Calculations on cubic ordered KMg0.5Zn0.5F3 (space group Fm-3m) with DFT-HSE06 (remark: doubtful: it includes the strain energy of another functional's geometry) yield a ΔH_mix relative to KZnF3 (Pm-3m) and KMgF3 (Pm-3m) of 0.387 meV/atom.